amorphous In-Ga oxide (In:Ga = 2:1), In atom (bonded to 6 O; 3.12 Å from the defect) at interstitial H (charge +1; as a hydroxyl; nearest metals Ga at 2.6 Å, In at 2.7 Å, In at 2.8 Å, In at 2.8 Å and Ga at 3.1 Å) | DFT-r2SCAN (remark: such values missed their lab check, which had only other elements; a learned potential made the glass) | ¹¹⁵In quadrupole coupling C_Q (eQV_zz/h) -223 MHz | EFG tensor asymmetry 0.45
amorphous phase of In-Ga-Zn-O with 3:2:1 cation stoichiometry, In atom (with a share of the trapped electrons; neighbours O at 2.10, 2.15, 2.20 and 2.30 Å; nearest metal In at 2.84 Å; 2.21 Å from the defect) at an O vacancy holding one H (charge -1; as H on metal; the missing O was bonded to 1 In, 1 Ga and 1 Zn; nearest metals Zn at 1.9 Å, Ga at 1.9 Å, In at 2.2 Å, Ga at 3.2 Å and In at 3.7 Å) | HSE06 on r2SCAN geometries (remark: such values missed their lab check, which had only other elements; a learned potential made the glass; metals trap two of the electrons, and in HSE06 such forms are almost never as stable as charge +1) | ¹¹⁵In quadrupole coupling C_Q (eQV_zz/h) -322 MHz | EFG tensor asymmetry 0.87
amorphous oxide of In and Ga in the atomic ratio 1:2, In atom (bonded to 5 O at 2.10 to 2.17 Å), defect-free, melt-quenched sample 5 | LAK on r2SCAN geometries (remark: such values missed their lab check, which had only other elements; a learned potential made the glass) | ¹¹⁵In quadrupole coupling C_Q (eQV_zz/h) 183 MHz